| formula | space group | system | method | remark | result | experimental value |
|---|---|---|---|---|---|---|
| rhombohedral Sc4Ru3Ga | R-3m | neutral Ru-on-Sc antisite defect (Ru_Sc) (next to 1 Ga, 7 Ru and 6 Sc), 32-atom simulation cell | PBEsol | - | density of states within about 0.4 eV of the Fermi level 0.554 states/eV per atom | - |
| tetragonal ScNi2Zn | P4/mmm | - | PBEsol | - | formation energy -0.39 eV per atom | - |
| hexagonal Hf2Si | P-62m | - | SevenNet-l3i5 (machine-learned potential) | - | formation energy -0.65 eV per atom | Hf2Si (I4/mcm): formation enthalpy = -190 kJ/mol, or -0.65 eV/atom (298 K) |
| tetragonal MgZr4Zn(110) surface | P4/mmm | 4.4 Å thick | r2SCAN | - | density of states within about 0.2 eV of the Fermi level 1.328 states/eV per atom | - |
| AgGa2Se4 | P-42m | neutral Ga vacancy, 28-atom cell, from the pure elements | PBEsol | - | formation energy 3.49 eV | - |
| LaCuCoP2 | I-4m2 | - | r2SCAN | doubtful: it relaxed to a cell whose proportions differ from the given one's by over 8% | lowest optical phonon at the zone centre (negative if imaginary) 97.63 cm⁻¹ | - |
| LaRuIrB2 | I-4m2 | - | rev-vdW-DF2 | - | density of states within about 0.4 eV of the Fermi level 0.367 states/eV per atom | - |
| hexagonal TiMoCN | P63mc | neutral Mo-on-Ti antisite defect (Mo_Ti), relative to the pure elements, supercell of 32 atoms | r2SCAN+D3(BJ)-ATM | - | formation energy 1.08 eV | - |
| rhombohedral Rh6Al6SiGe2 | R-3 | - | PBEsol | - | volume 15.0 Å³ per atom | - |
| Na2TiF6 | P-31m | neutral Li interstitial, 27-atom cell | r2SCAN | - | net spin moment of the cell 1 μB; largest spin moment on one atom 0.269 μB | - |
| Pd2Al | Pnma | (001) surface, 7.8 Å film | PBEsol | - | density of states within about 0.2 eV of the Fermi level 0.347 states/eV per atom | - |
| tetragonal ScFeSi(100) surface | P4/nmm | 5.8 Å thick | PBEsol | - | surface energy 2.25 J/m² | - |
| W3MoSe6Te2 | Cm | I substituting for Te, 1 in 4 | r2SCAN+rVV10 | - | substitution energy 0.95 eV | - |
| rhombohedral SrAu3(11-20) surface | R-3m | 11.7 Å thick | BLYP | - | work function 3.84 eV | - |
| tetragonal FeCo2Ni2(110) surface | I4mm | 7.0 Å thick | PBEsol | - | calculated band gap 0.00 eV | - |
| monoclinic VMoNbS6 | Cm | sheet, number of layers: 1 | HSE06+D3(BJ) | - | calculated smallest direct gap 0.559 eV | - |